## InMg₈ (I4/mmm, tetragonal)
r²SCAN results
width of the hyperbolic region: 0.00 eV
average interband contribution to Im(ε) in the 800–2500 nm range: 66

## Y4AgZnAl2 (R-3m)
r²SCAN results
shear modulus: 40.1 GPa
elastic modulus: 100 GPa
Poisson's ratio ν: 0.25
crystallographic density D_x: 5.12 g/cm^3
bulk modulus: 67.5 GPa
Ranganathan–Ostoja-Starzewski anisotropy index: 0.73

## Cr₅V (Cmmm, orthorhombic)
r²SCAN results
E_f: 0.01 eV per atom

## Th₃AsN₃ (R3̄, rhombohedral)
r2SCAN shifted to the HSE06 gap results
refractive index at 589 nm (E ⊥ c): 3.02
index of refraction for c-polarized light (589 nm): 3.20